Calculations on the reaction MoO2Cl2 → MoO2Cl* + Cl* at a full inhibitor layer of ethanol (bound by EtOH → C2H5O* + ½ H2; 5.4 per nm²) on bare Co(0001) (1.47 nm² cell) with optB88-vdW//r2SCAN+rVV10 (remark: not checked against measurements; the inhibitors move aside, over an unknown barrier) yield an energy change of reaction from isolated reactants to adsorbed products of -1.00 eV. With r2SCAN, we obtain for a Ga atom (neighbours O at 1.85, 1.85 and 1.87 Å; nearest metal Zn at 2.89 Å; 1.87 Å from the defect) with the most spin in its sphere at an O vacancy (charge +1; the missing O was bonded to 1 In, 1 Ga and 1 Zn; nearest metals Ga at 1.9 Å, Zn at 2.1 Å, Zn at 2.6 Å, In at 3.0 Å and Ga at 3.7 Å) in amorphous In-Ga-Zn oxide (In:Ga:Zn = 2:1:2) (remark: a learned potential made the glass; this form is never the stable one in HSE06) a s-orbital spin population in the atom's PAW sphere of 0.083 electrons, a spin-up minus spin-down p occupancy of the atom's PAW sphere of 0.106 electrons and a l = 2 spin population in the atom's PAW augmentation sphere of 0.009 electrons. With transition-state theory on rev-vdW-DF2//r2SCAN+rVV10, we obtain for the reaction benzotriazole → C6H4N3* + H* (by C-H scission) on pristine W(110) (1.13 nm² cell, gas at 10 Pa) (remark: this method missed its lab check on sticking probabilities; with estimated vibrations) an Arrhenius activation energy of the reaction from the adsorbed state at 250 °C of 0.59 eV, a log10(k/s⁻¹) from the adsorbed state at 250 °C of 7.6, a log10 of the backward rate constant (s⁻¹) at 250 °C of 3.3 and a log10 of the reaction probability at 250 °C of 0.0. Calculations on SiCl4 adsorbed on bare Ag(111) (coverage 0.87 per nm², reacted: split into SiCl3 (on Ag) and Cl (on Ag), 1 Si-Cl bond opened) with rev-vdW-DF2 (remark: the same calculation in r2SCAN+rVV10 missed its lab check; other products may be lower) yield a reaction energy for chemisorption from the gas, with reaction at the surface (negative = exothermic) of -0.51 eV. Calculations on the elementary step cyclo[C(CH)CCHCHCH]* → cyclo[C(CH)CCCHCH]* + H* over Si-terminated IrSi(011) (lattice parameters b < a < c) with RPBE//rev-vdW-DF2 (remark: not checked against measurements) yield a reaction energy E_rxn, non-interacting separate adsorbates of 0.32 eV. With CCSD(T)//ωB97X-D3(BJ), we obtain for the gas-phase dissociative ionization e⁻ + phenol → OPh⁺ + H + 2 e⁻ a thermochemical onset at 0 K of 12.26 eV. With HSE06-D3(BJ)//r2SCAN+rVV10, we obtain for the reaction [C4H10Si]H* + MoCl5 → [C4H10Si]MoCl4* + HCl at a full inhibitor layer of butylsilane (bound by SiH3(nBu) + H* → SiC4H11* + H2; 2.7 per nm²), less one molecule per cell, on amorphous Al2O3 with 7.2×10¹⁴ OH/cm² (1.11 nm² cell) (remark: not checked against measurements; one patch of a glass that a learned potential made; the slab has a lower form) a ΔETS (vs. separated reactants) of -0.46 eV, a transition-state energy relative to the adsorbed state of 0.98 eV, an energy change of reaction from isolated reactants to adsorbed products of -0.97 eV and a reaction energy from the separated reactants to the separated products of -0.64 eV. With r2SCAN+rVV10, we obtain for Sr-doped Pbcn HfO2 (3.12 cat.% Sr) with compensating O vacancies on 1.56% of O sites (clamped to the polar phase's (001) plane at -1% biaxial strain, in its own lowest orientation, one quasi-random Hf31SrO63 cell) a cell volume normalised by the number of cation sites of 36.24 Å³ and an average in-plane stress (positive = tensile, negative = compressive) of 0.6 GPa.